Computed values

PET-OMat-S (machine-learned potential) run on Na2ThAs2 (P-3m1), +2.4% biaxial strain in the (11-20) plane, other dimensions held finished: total energy per atom referenced to zero strain = 8.527 meV/atom, mean in-plane stress σ∥ (positive = tensile) = 1.967 GPa
r2SCAN run on V6Pb2BaO18 (C2), sheared by +1.5% between the [001] and [010] axes finished: total energy per atom referenced to zero strain = 0.226 meV/atom, shear stress component = 0.320 GPa
r2SCAN run on 6H-silicon carbide (P63mc), (10-10) in-plane biaxial strain of +0.5% finished: total energy per atom referenced to zero strain = 0.919 meV/atom, mean in-plane stress σ∥ (positive = tensile) = 2.830 GPa
r2SCAN run on Sn2CdPbTe4 (P2/m), -2.4% axial strain along [001] at fixed cross-section finished: total energy per atom referenced to zero strain = 4.525 meV/atom, stress along the uniaxial loading direction (positive for tension) = -1.941 GPa
rigid-ion Morse (force field) run on antifluorite lithium oxide, (110) in-plane biaxial strain of -1.5% finished: total energy per atom referenced to zero strain = 2.623 meV/atom, mean in-plane stress σ∥ (positive = tensile) = -3.449 GPa
MACE-MPA-0+D3(BJ) (machine-learned potential) run on Sn3SSe5 (R3), +3.6% shear strain between [1-100] and [11-20] finished: total energy per atom referenced to zero strain = 3.294 meV/atom, shear stress component = 1.171 GPa
LDA run on Al4P2AsSb (Amm2), ε_biax = +1.5% in the (001) plane, all other strains zero finished: total energy per atom referenced to zero strain = 5.186 meV/atom, mean in-plane stress σ∥ (positive = tensile) = 2.405 GPa
r2SCAN run on GaInPAs (P3m1), (10-10) in-plane biaxial strain of +0.8% finished: total energy per atom referenced to zero strain = 1.394 meV/atom, mean in-plane stress σ∥ (positive = tensile) = 1.140 GPa